| Compound | Space group | Case | Method | 50% thermal conductivity accumulation frequency [cm^-1] | 90% thermal conductivity accumulation frequency [cm^-1] |
|---|---|---|---|---|---|
| Al5 P3 Se3 | Pmm2, no. 25 | T = 300 K | r2SCAN | 65 | 174 |
| Ag1 Al1 Cd1 Te3 | Cm, no. 8 | T = 300 K | r2SCAN+rVV10 | 21 | 79 |
| strontium orthoborate | R-3c, no. 167 | T = 300 K | r2SCAN | 106 | 303 |
| magnesium wolframate | Pbcn, no. 60 | T = 600 K | r2SCAN | 71 | 282 |
| manganese(II) metavanadate | C2/c, no. 15 | T = 300 K | r2SCAN+U | 63 | 520 |
| Ce4 O4 S3 | Pbam, no. 55 | T = 600 K | r2SCAN | 48 | 133 |
| Ga1 Ge1 Se3 | P-31m, no. 162 | T = 300 K | r2SCAN+rVV10 | 31 | 85 |
| As1 Au1 O3 | C2/m, no. 12 | T = 600 K | r2SCAN | 65 | 249 |